Simulation summary

| formula | space group | theory | result |
|---|---|---|---|
| In<sub>3</sub>SbSe<sub>2</sub> | I4/mmm | r²SCAN+rVV10 | ħω_p 5.51 eV; root mean square (RMS) electron velocity on the Fermi surface 9.67 ×10⁵ m/s; ρ<sub>0</sub> × λ 16.8 ×10⁻¹⁶ Ω m²; lowest plasma frequency ω<sub>p</sub> 4.50 eV; highest plasma frequency ω<sub>p</sub> in any direction 5.95 eV; best-axis ρλ 14.0 ×10⁻¹⁶ Ω m² |
| Sr4CuAgN2 | Amm2 | DFT-r2SCAN | ħω_p 1.30 eV; root mean square (RMS) electron velocity on the Fermi surface 4.10 ×10⁵ m/s; ρ<sub>0</sub> × λ 131 ×10⁻¹⁶ Ω m²; lowest plasma frequency ω<sub>p</sub> 0.29 eV; highest plasma frequency ω<sub>p</sub> in any direction 1.59 eV; best-axis ρλ 84.2 ×10⁻¹⁶ Ω m² |
| Zr4PtAu3 | Cm | DFT-r2SCAN | ħω_p 2.43 eV; root mean square (RMS) electron velocity on the Fermi surface 2.43 ×10⁵ m/s; ρ<sub>0</sub> × λ 22.3 ×10⁻¹⁶ Ω m²; lowest plasma frequency ω<sub>p</sub> 2.16 eV; highest plasma frequency ω<sub>p</sub> in any direction 2.66 eV; best-axis ρλ 20.6 ×10⁻¹⁶ Ω m² |
| Ag<sub>13</sub>Au<sub>2</sub> | P-1 | DFT-r2SCAN | ħω_p 7.47 eV; root mean square (RMS) electron velocity on the Fermi surface 12.0 ×10⁵ m/s; ρ<sub>0</sub> × λ 11.1 ×10⁻¹⁶ Ω m²; lowest plasma frequency ω<sub>p</sub> 7.07 eV; highest plasma frequency ω<sub>p</sub> in any direction 7.77 eV; best-axis ρλ 10.3 ×10⁻¹⁶ Ω m² |
| LaNiRhSnSb | P4/nmm | DFT-r2SCAN | ħω_p 3.45 eV; root mean square (RMS) electron velocity on the Fermi surface 3.69 ×10⁵ m/s; ρ<sub>0</sub> × λ 16.7 ×10⁻¹⁶ Ω m²; lowest plasma frequency ω<sub>p</sub> 3.03 eV; highest plasma frequency ω<sub>p</sub> in any direction 3.64 eV; best-axis ρλ 15.2 ×10⁻¹⁶ Ω m² |
| HfPtAl2 | Cmcm | DFT-r2SCAN | ħω_p 4.11 eV; root mean square (RMS) electron velocity on the Fermi surface 5.92 ×10⁵ m/s; ρ<sub>0</sub> × λ 18.2 ×10⁻¹⁶ Ω m²; lowest plasma frequency ω<sub>p</sub> 3.84 eV; highest plasma frequency ω<sub>p</sub> in any direction 4.40 eV; best-axis ρλ 15.8 ×10⁻¹⁶ Ω m² |
| UNpFeIr | F-43m | DFT-r2SCAN | ħω_p 1.74 eV; root mean square (RMS) electron velocity on the Fermi surface 1.97 ×10⁵ m/s; ρ<sub>0</sub> × λ 34.4 ×10⁻¹⁶ Ω m²; spin polarisation of the current 86 % |
| Sr<sub>4</sub>YZn<sub>5</sub> | P4/mmm | DFT-r2SCAN | ħω_p 4.14 eV; root mean square (RMS) electron velocity on the Fermi surface 5.09 ×10⁵ m/s; ρ<sub>0</sub> × λ 16.0 ×10⁻¹⁶ Ω m²; lowest plasma frequency ω<sub>p</sub> 3.26 eV; highest plasma frequency ω<sub>p</sub> in any direction 4.52 eV; best-axis ρλ 13.4 ×10⁻¹⁶ Ω m² |